L12 Zr$_3$In / PBEsol with the coupling to phonons / Sommerfeld coefficient: 8.32 mJ/(mol K²)
SnP$_3$ (space group No. 166) / PBEsol with the coupling to phonons / Sommerfeld coefficient: 3.52 mJ/(mol K²)
ThCr2Si2-type BaRh$_2$As$_2$ / PBEsol with the coupling to phonons / Sommerfeld coefficient: 10.76 mJ/(mol K²)
LiAgAl$_2$ (space group No. 123) / PBEsol with the coupling to phonons / Sommerfeld coefficient: 4.03 mJ/(mol K²)
HfZnAl (space group No. 74) / PBEsol with the coupling to phonons / Sommerfeld coefficient: 6.15 mJ/(mol K²)
RaPdHgIn$_2$ (space group No. 107) / PBEsol with the coupling to phonons / Sommerfeld coefficient: 13.47 mJ/(mol K²)
LuScS$_2$ (space group No. 194) / PBEsol with the coupling to phonons / Sommerfeld coefficient: 2.35 mJ/(mol K²)
TaIrZn (space group No. 63) / PBEsol with the coupling to phonons / Sommerfeld coefficient: 5.65 mJ/(mol K²)
ReOs$_3$ (space group No. 194) / PBEsol with the coupling to phonons / Sommerfeld coefficient: 6.72 mJ/(mol K²)
RaAcPtAu3 (space group P3m1) / PBEsol with the coupling to phonons / Sommerfeld coefficient: 7.37 mJ/(mol K²)
LiRh6BeP3 (space group P-6m2) / PBEsol with the coupling to phonons / Sommerfeld coefficient: 14.25 mJ/(mol K²)
YAg$_2$In (space group No. 225) / PBEsol with the coupling to phonons / Sommerfeld coefficient: 4.96 mJ/(mol K²)
Lu2RhIr (space group Fm-3m) / PBEsol with the coupling to phonons / Sommerfeld coefficient: 3.28 mJ/(mol K²)
LiHg5 (space group P-62m) / PBEsol with the coupling to phonons / Sommerfeld coefficient: 7.07 mJ/(mol K²)
Ti4Mo2ZnGe (space group P4/mmm) / PBEsol with the coupling to phonons / Sommerfeld coefficient: 12.81 mJ/(mol K²)
D022 TiAl$_3$ / PBEsol with the coupling to phonons / Sommerfeld coefficient: 4.60 mJ/(mol K²)